DFT results

| compound | system | functional | remark | interaction potential at an internuclear distance of 1.2 Å [eV] | interaction potential at an internuclear distance of 1.3 Å [eV] | interaction potential at an internuclear distance of 1.4 Å [eV] | interaction potential at an internuclear distance of 1.5 Å [eV] | interaction potential at an internuclear distance of 1.6 Å [eV] | interaction potential at an internuclear distance of 1.8 Å [eV] |
|---|---|---|---|---|---|---|---|---|---|
| free pair of neutral argon and indium atoms | lowest-energy electronic solution found, vs. two non-interacting atoms | scalar-relativistic PBE0 | not checked against measurements | 66.53 | 46.22 | 32.12 | 22.33 | 15.56 | 7.647 |